amorphous In-Ga-Zn oxide (In:Ga:Zn = 2:1:3), O atom (bonded to 1 Ga and 2 Zn; 1.83 Å from the defect) at interstitial H (charge +1; as a hydroxyl; nearest metals Zn at 2.3 Å, Zn at 2.5 Å, Zn at 2.5 Å, Zn at 2.6 Å and Ga at 2.8 Å)
functional: r²SCAN
remark: not checked against measurements; a learned potential made the glass; without the cell's charged background, about 0.2 eV higher per unit of positive charge; with the core hole its sign may differ
initial-state ΔBE(O 1s) vs. the O mean in the defect-free film: -0.21 eV
initial-state ΔBE(O 1s) vs. the same atom without the defect: 0.23 eV

amorphous InZnO_x (In/Zn = 2/1), O atom (neighbours In at 2.04 Å (which has 5 O), In at 2.10 Å (5 O), In at 2.10 Å (5 O); 3.03 Å from the defect) at an O vacancy (charge +2; the missing O was bonded to 4 In and 1 Zn; nearest metals Zn at 2.3 Å, In at 2.4 Å, In at 2.4 Å, In at 2.5 Å and In at 2.8 Å)
functional: r²SCAN
remark: not checked against measurements; a learned potential made the glass; includes a lasting rearrangement of the glass; without the cell's charged background, about 0.2 eV higher per unit of positive charge; with the core hole its sign may differ
initial-state ΔBE(O 1s) vs. the O mean in the defect-free film: -0.24 eV
initial-state ΔBE(O 1s) vs. the same atom without the defect: -0.53 eV

amorphous InGaO_x (In/Ga = 1/5), O atom (neighbours Ga at 1.84 Å (which has 4 O), Ga at 1.85 Å (4 O), In at 2.19 Å (6 O)), non-defective cell, melt-quench realization 8
functional: r²SCAN
remark: not checked against measurements; a learned potential made the glass
initial-state ΔBE(O 1s) vs. the O mean in the defect-free film: -0.04 eV

amorphous In-Ga-Zn oxide (In:Ga:Zn = 2:3:1), O atom (bonded to 2 In and 1 Ga; 3.19 Å from the defect) at an O vacancy with one H 3.4 Å away (charge -1; as H on metal; the missing O was bonded to 2 In, 1 Ga and 1 Zn; the metals nearest to the vacant site are In at 1.5 Å, In at 1.8 Å, In at 2.6 Å, In at 2.8 Å and Ga at 3.4 Å)
functional: r²SCAN
remark: not checked against measurements; a learned potential made the glass; metals trap two of the electrons, and in HSE06 such forms are almost never as stable as charge +1; without the cell's charged background, about 0.2 eV higher per unit of positive charge; with the core hole its sign may differ
initial-state ΔBE(O 1s) vs. the O mean in the defect-free film: 0.25 eV
initial-state ΔBE(O 1s) vs. the same atom without the defect: 0.18 eV

InGaZnO₄ in the amorphous state, O atom (neighbours Ga at 1.85 Å (which has 4 O), Ga at 1.98 Å (5 O), In at 2.25 Å (5 O); 2.39 Å from the defect) at an O vacancy (charge +2; the missing O was bonded to 2 Ga and 1 Zn; nearest metals Zn at 2.1 Å, Ga at 2.4 Å, Zn at 2.9 Å, Ga at 2.9 Å and In at 3.1 Å)
functional: r²SCAN
remark: not checked against measurements; a learned potential made the glass; without the cell's charged background, about 0.2 eV higher per unit of positive charge; with the core hole its sign may differ
initial-state ΔBE(O 1s) vs. the O mean in the defect-free film: 0.20 eV
initial-state ΔBE(O 1s) vs. the same atom without the defect: 0.49 eV

amorphous In-Ga-Zn oxide (In:Ga:Zn = 2:1:2), O atom (bonded to 2 In and 1 Zn; 3.76 Å from the defect) at two interstitial H from a split H2 (charge 0; as one H on metal and a hydroxyl; the metals nearest to either H are In at 1.9 Å, Zn at 2.4 Å, Zn at 2.4 Å, Zn at 2.5 Å and Zn at 2.5 Å)
functional: r²SCAN
remark: not checked against measurements; a learned potential made the glass; with the core hole its sign may differ
initial-state ΔBE(O 1s) vs. the O mean in the defect-free film: -0.67 eV
initial-state ΔBE(O 1s) vs. the same atom without the defect: -0.03 eV

amorphous InZnO_x (In/Zn = 1/3), O atom (bonded to 2 In and 2 Zn; 3.17 Å from the defect) at an O vacancy (charge +2; the missing O was bonded to 2 In and 2 Zn; nearest metals In at 2.4 Å, In at 2.5 Å, Zn at 2.5 Å, Zn at 2.9 Å and Zn at 2.9 Å)
functional: r²SCAN
remark: not checked against measurements; a learned potential made the glass; without the cell's charged background, about 0.2 eV higher per unit of positive charge; with the core hole its sign may differ
initial-state ΔBE(O 1s) vs. the O mean in the defect-free film: 0.86 eV
initial-state ΔBE(O 1s) vs. the same atom without the defect: 0.26 eV

In-Ga-Zn oxide (amorphous, 1:3:2 metal atomic ratio), O atom (bonded to 2 Ga and 1 Zn; to 2 Ga and 2 Zn without the defect; 2.10 Å from the defect) at an O vacancy (charge 0; the missing O was bonded to 2 Ga and 2 Zn; nearest metals Zn at 1.5 Å, Ga at 1.5 Å, Zn at 2.3 Å, Ga at 2.3 Å and Ga at 3.5 Å)
functional: r²SCAN
remark: not checked against measurements; a learned potential made the glass; with the core hole its sign may differ
initial-state ΔBE(O 1s) vs. the O mean in the defect-free film: 0.52 eV
initial-state ΔBE(O 1s) vs. the same atom without the defect: 0.29 eV